One impact of a neutral 75 eV Ar atom on bare Mo(110) (incident along the normal, aimed at a point 0.1 Å from the middle of the widest gap between the top atoms, on a line that passes 1.56 Å from Mo at the top and 1.72 Å from Mo at the top, slab at 0 K, depths below the host's highest atom, negative above it) was studied in r2SCAN molecular dynamics (remark: one trajectory, not a mean), where its depth of the projectile (at 0.7 fs) equals -3.92 Å, its depth of the projectile (at 4.1 fs) equals -3.27 Å, its depth of the projectile (at 7.5 fs) equals -2.62 Å, its depth of the projectile (at 10.9 fs) equals -1.97 Å, its depth of the projectile (at 14.4 fs) equals -1.32 Å and its depth of the projectile (at 18.1 fs) equals -0.68 Å. Within r2SCAN-D4//rev-vdW-DF2, gaseous Hf2(C6H15NSi)2(NMe2)4 in the saturated vapor over solid Hf2(C6H15NSi)2(NMe2)4 (C6H15NSi has SMILES CC(C)(C)[Si](C)(C)[N-2]) (molecular crystal, sp. gr. P21/c, Z(primitive) = 2) (remark: the same calculation in rev-vdW-DF2 missed its lab check on differences between like compounds; melting and decomposition are ignored; this method overstates metal-organics' vapor pressures, on average over tenfold) is found to have a mole fraction (at the temperature where the vapor pressure is 1 Torr) of 1.